First-principles data

compound  space group  system  method  remark  result
Ti(CH3CH(CH3)O)4 + HCOOH → Ti(CH3CH(CH3)O)3(HCOO) + CH3CH(CH3)OH (gas phase)  -  -  r²SCAN-D4//ωB97X-D3(BJ)  the same calculation in ωB97M-V missed its lab check on activation energies; the saddle lies below the separated products  activation enthalpy at 298 K (from separated reactants, singlet path) -80.6 kJ/mol
elementary step RhCl(PF3)2* → Rh(PF3)2* + Cl* on CH3-covered Rh(211) with 7.9 preadsorbed CH3 per nm²  -  A = 1.78 nm²  rev-vdW-DF2  this method missed its lab check on clean surfaces' barriers; the barrier may be too high, as the path starts above the reactants' lowest state; the saddle has no imaginary mode on a rigid slab; the layer rearranges into a higher form than its reference, and a lower one may exist; the search may have missed a lower arrangement of the layer; the clean surface's value is doubtful  energy of the transition state less that on the clean surface, both relative to the gas 3.82 eV
amorphous oxide with a metal composition of In:Ga:Zn = 2:1:3  -  Zn atom (bonded to 4 O; 3.94 Å from the defect) at an O vacancy (charge 0; the missing O was bonded to 1 In, 1 Ga and 2 Zn; nearest metals Zn at 1.6 Å, Zn at 1.6 Å, In at 2.0 Å, Ga at 2.3 Å and Zn at 3.3 Å)  LAK on r²SCAN geometries  such values missed their lab check; a learned potential made the glass  quadrupole coupling C_Q of ⁶⁷Zn 22.2 MHz
In-doped rutile TiO2 with 2 In replacing Ti and 2 interstitial H per 8 formula units  -  most favorable arrangement found, cell and ions relaxed, space group Pm, axes referred to ideal rutile, a ≤ b  GGA-PBEsol  not checked against measurements  lattice constant a 4.564 Å; lattice constant b 4.835 Å; lattice constant c 3.047 Å; volume per formula unit 33.57 Å³; largest deviation of a cell angle from 90° 2.9 degrees
In2O3(111) (bixbyite, Ia-3, fluorinated surface, 3.4 F/nm²)  -  ligand transfer F* + AlCl(CH3)2 → CH3* + AlFCl(CH3), which hands CH3 to a top In atom (originally bonded to 3 O and 3 F), cell area 1.78 nm²  HSE06-D3(BJ)//r²SCAN+rVV10  not checked against measurements; the reagent may bind far more strongly at the surface's O  adsorption energy before reaction (negative if bound) -2.46 eV
β-gallium oxide  -  (Zn_Ga–Ca_Ga) defect complex, charge -1, spin 1/2, on the Ga site with 4 O at a mean 1.84 Å and the Ga site with 6 O at a mean 2.00 Å, about C1 symmetry, nucleus: Ga with 4 O at 1.81 to 1.86 Å, 1.86 Å from the atom with the most spin  DD-PBE0 on HSE06 geometries  -  quadrupole coupling eQVzz/h of ⁶⁹Ga 29.5 MHz; net spin on the atom (in its Voronoi cell) -0.005 electrons
2L-MgCl2 (antiparallel, AbC AcB → AbC BaC sliding)  -  stacking written from the bottom layer up, anion sites capitalized  r²SCAN+rVV10  not checked against measurements  change in the electrostatic potential step (vacuum above minus below) 19.9 mV; switchable 2D polarization (half the magnitude of the change in the vertical dipole per area) 0.088 pC/m; interlayer binding energy 10.94 meV/Å²; sliding barrier 9.72 meV per unit cell; sliding barrier per area 0.860 meV/Å²; peak interlayer shear stress 209 MPa
TiSi (titanium monosilicide)  Pnma  Br bound to the Si vacancy, Br coordination: 5 Ti + 2 Si  PBEsol on rescaled r²SCAN geometries  not checked against measurements; the lowest interstitial has a host atom off its site, which may take a high barrier to reach; in the undisturbed crystal it would dissolve less, bind to vacancies more strongly and perhaps move faster; the small cell strains the interstitial, raising its energy  binding energy of interstitial Br to the vacancy (positive if they attract, without zero-point energy) 6.28 eV; binding energy of interstitial Br to the vacancy (positive if they attract, with zero-point energy from r2SCAN) 6.28 eV
monoclinic HfO2  P21/c  In on Hf's site next to interstitial Cu, charge +1, spin 1/2, about C1 symmetry, nucleus: Cu with 4 O at 1.90 to 1.93 Å, 1 In at 2.51 Å and 1 Hf at 2.58 Å, part of the defect and with the most spin  r²SCAN on HSE06 geometries  transition-metal guests' couplings missed their lab check; the orbital term is left out, and may be large  axial ⁶³Cu hyperfine coupling b (A∥ = a + 2b) -229 MHz
(2×1)-reconstructed Si(100) surface with each dimer atom capped by a single I  -  etch step F2(g) → F (on a further I) + F (on a further I), with none of the surface's bonds parted, and I-I formed (the first reaction of F2 near the Si-Si dimer bond of (*Si)2(*SiI)SiI), in-plane cell area of 1.18 nm²  RPBE//r²SCAN+rVV10  not checked against measurements; includes the strain of a crowded layer  reaction energy (from the separated reactants to the product) -1.23 eV
4H-silicon carbide  -  (P_C–B_C) defect complex, 4H polytype, charge +1, spin 1/2, on the quasi-cubic site of C and the quasi-cubic site of C, about C1 symmetry, nucleus: Si with 3 C at 1.87 to 1.88 Å and 1 B at 2.01 Å, 2.01 Å from the atom with the most spin  DD-PBE0 on HSE06 geometries  the isotropic part lacks core polarization  isotropic ²⁹Si hyperfine coupling a -34.5 MHz; axial ²⁹Si hyperfine coupling b (A∥ = a + 2b) -21.3 MHz
an uncharged 180° domain wall in an SnS-type monolayer of GeTe  -  started between two rows, two walls per 6 cells  r²SCAN+rVV10  not checked against measurements; the wall may be at a saddle, and functionals differ widely  wall energy (negative if stripes are preferred) 75.53 meV/Å; peak polar displacement between the walls as a share of the uniform layer's 0.69
tetragonal KNbO3(001) thin film (space group P4mm) with platinum (001) top and bottom electrodes shorted together  -  16 cation planes, NbO2-terminated bottom and KO-terminated top, fcc Pt electrodes strained to the film, abrupt single-domain model, P up after spontaneous switching from P down, planes numbered from the bottom interface  r²SCAN+rVV10  not checked against measurements  mean cation Bader charge in cation plane 1 2.65 e; mean cation Bader charge in cation plane 2 0.84 e; mean cation Bader charge in cation plane 3 2.84 e; mean cation Bader charge in cation plane 4 0.83 e; mean cation Bader charge in cation plane 5 2.84 e; mean cation Bader charge in cation plane 6 0.83 e
antipolar orthorhombic (Pbca) HfO2 with Y on 6.25% of the cation sites and P on 6.25% of the cation sites  -  stress-free, one quasi-random Hf28Y2P2O64 cell  HSE06 on r²SCAN+rVV10 geometries  not checked against measurements  energy relative to the polar Pca21 phase 18.1 meV per formula unit
proton dissociation step [Pt(NH3)3(H2O)]^2+ <=> [Pt(NH3)3(OH)]^+ + H^+ in water  -  -  LC-ωPBE-D3(BJ)/SMD//B3LYP-D4 with no outer waters and a literature proton hydration energy  the same calculation in ωB97M-V/SMD missed its lab check; the method's mean absolute error on like measurements is 4.1 log units  pKa at 25 °C 5.9
amorphous Si3N4 with 4.3 NH2 and 4.3 NH per nm²  -  etch step (*N)3SiF + HF(g) + HF(g) → (*N)2SiF2 + *NH + HF(g) (HF breaking the Si-N back bond, with a second HF as the proton's relay), at the Si that starts bonded to F at 1.60, N at 1.73, N at 1.76 and N at 1.78 Å, whose 1.78 Å bond breaks, 1.16 nm² cell  transition-state theory on r²SCAN+rVV10  this method missed its lab check on barriers; a higher saddle may lie on the way; a proton is already shared or passed in the adsorbed state; its edge-sharing tetrahedra may be unusually reactive; one patch of a glass that a learned potential made; one site of one small amorphous model; the surface is metastable, as it has a lower form  log10 of the rate constant of crossing the barrier in s⁻¹ (from the adsorbed state, 25 °C) -0.2; log10 of the rate constant of crossing the barrier in s⁻¹ (from the adsorbed state, 250 °C) 5.3; log10 of the rate constant of crossing the barrier in s⁻¹ (from the adsorbed state, 600 °C) 8.3